Computed values

Task: estimate the r2SCAN+U result for K4Pu2Br9 (P-3c1).
Answer: formation energy from the elements -1.99 eV atom⁻¹

Q: What does r2SCAN give for ScV4Al8 (I4/mmm, No. 139)?
A: The formation energy from the elements is -0.33 eV atom⁻¹.

Task: estimate the r2SCAN result for Zr13Pt2 (P-1, No. 2).
Answer: formation energy from the elements -0.27 eV atom⁻¹

Task: estimate the r2SCAN result for Ag4O2N2S (Pna21, No. 33).
Answer: formation energy from the elements -0.03 eV atom⁻¹

Task: estimate the r2SCAN+U result for Rb2KPuF6 (P21/c, No. 14).
Answer: formation energy from the elements -3.43 eV atom⁻¹

Q: What does r2SCAN+U give for CePu2O6 (P-3m1, No. 164)?
A: The formation energy from the elements is -3.67 eV atom⁻¹.

Task: estimate the r2SCAN result for Zr4IrPd (Cmmm, No. 65).
Answer: formation energy from the elements -0.60 eV atom⁻¹

Task: estimate the r2SCAN result for Au6In5 (Cmmm, No. 65).
Answer: formation energy from the elements -0.21 eV atom⁻¹

Task: estimate the r2SCAN+U result for AgCo3(HPO4)2(PO4) (C2/c).
Answer: formation energy from the elements -1.88 eV atom⁻¹

Q: What does r2SCAN+rVV10 give for Rb2MnZrSe4 (Fddd, No. 70)?
A: The formation energy from the elements is -1.36 eV atom⁻¹.

Q: What does r2SCAN give for Co3Pd5 (Cmmm, No. 65)?
A: The formation energy from the elements is 0.02 eV atom⁻¹.

Task: estimate the r2SCAN+rVV10 result for CsRbHfCl6 (P-31c).
Answer: formation energy from the elements -2.29 eV atom⁻¹

Q: What does r2SCAN give for TbCuSnS3 (P21/m, No. 11)?
A: The formation energy from the elements is -1.21 eV atom⁻¹.

Task: estimate the r2SCAN result for Hf3FeIr2 (Cmmm, No. 65).
Answer: formation energy from the elements -0.74 eV atom⁻¹

Q: What does r2SCAN give for ScTi2Al4 (I4/mmm, No. 139)?
A: The formation energy from the elements is -0.45 eV atom⁻¹.

Task: estimate the r2SCAN+rVV10 result for Na2PbPuCl8 (P2/m, No. 10).
Answer: formation energy from the elements -1.93 eV atom⁻¹

Task: estimate the r2SCAN result for Ca2Pd4GeP3 (P-4m2, No. 115).
Answer: formation energy from the elements -0.80 eV atom⁻¹

Q: What does r2SCAN give for Sr2Mg4InSn3 (P-4m2, No. 115)?
A: The formation energy from the elements is -0.48 eV atom⁻¹.

Task: estimate the r2SCAN result for Sc5P4S (I4/m, No. 87).
Answer: formation energy from the elements -1.83 eV atom⁻¹

Q: What does r2SCAN give for TiSnBi (Fddd, No. 70)?
A: The formation energy from the elements is -0.16 eV atom⁻¹.

Task: estimate the r2SCAN+rVV10 result for Cs2NaCmI6 (Fm-3m).
Answer: formation energy from the elements -1.64 eV atom⁻¹

Q: What does r2SCAN give for La2IrPdP2 (P-6m2, No. 187)?
A: The formation energy from the elements is -1.37 eV atom⁻¹.

Q: What does r2SCAN give for Ca2Ag2Zn15 (R-3m, No. 166)?
A: The formation energy from the elements is -0.21 eV atom⁻¹.

Q: What does r2SCAN give for AgAu3Sn3 (R-3)?
A: The formation energy from the elements is -0.06 eV atom⁻¹.

Q: What does r2SCAN give for orthorhombic silver tantalate?
A: The formation energy from the elements is -2.23 eV atom⁻¹.

Task: estimate the r2SCAN result for Sc2PtAuGe2 (P3m1).
Answer: formation energy from the elements -0.97 eV atom⁻¹

Task: estimate the r2SCAN+rVV10 result for C13H16N4O2 (P21212, No. 18).
Answer: formation energy from the elements -0.19 eV atom⁻¹

Task: estimate the r2SCAN result for Rh2MoIn (P4/mmm, No. 123).
Answer: formation energy from the elements -0.30 eV atom⁻¹

Task: estimate the r2SCAN+rVV10 result for C15H10F3NO2 (P21, No. 4).
Answer: formation energy from the elements -0.30 eV atom⁻¹

Q: What does r2SCAN give for Ba3Pd4Zn2In2 (P-3m1, No. 164)?
A: The formation energy from the elements is -0.53 eV atom⁻¹.

Task: estimate the r2SCAN result for Gd3Pd7P4 (C2/m, No. 12).
Answer: formation energy from the elements -1.04 eV atom⁻¹

Q: What does r2SCAN give for Ni3AuSn6 (R-3m, No. 166)?
A: The formation energy from the elements is -0.16 eV atom⁻¹.